Within HSE06@PBE, a two-dimensional structure of HfZrS$_{2}$Se$_{2}$ is found to have an ionization energy of 6.36 eV.

A two-dimensional structure of SnO (under an in-plane biaxial strain of +2.4%) was studied in r2SCAN meta-GGA, where its ionization energy equals 5.66 eV.

A sheet of GeSnS2Se2 (+2.4% biaxial strain in its plane) was studied in PBE+D3(BJ), where its ionization energy equals 6.02 eV.

A two-dimensional structure of GaIn$_{5}$Se$_{6}$ (under an in-plane biaxial strain of -1.5%) was studied in r2SCAN meta-GGA (remark: doubtful), where its ionization energy equals 6.27 eV.

Within DFT (PBEsol), a sheet of GeGaSbTe4 (+2.4% biaxial strain in its plane) (remark: doubtful) is found to have an ionization energy of 4.56 eV.

Within DFT (PBEsol), a two-dimensional structure of W$_{3}$S$_{5}$Te (remark: doubtful) is found to have an ionization energy of 5.09 eV.

A two-dimensional structure of MoS$_{2}$ (uniaxially strained in-plane by -0.8%, normal to a shortest lattice vector) was studied in DFT (PBEsol), where its ionization energy equals 5.92 eV.

Within DFT-LDA, a two-dimensional structure of HfSSe (under an in-plane biaxial strain of -0.5%) is found to have an ionization energy of 5.74 eV.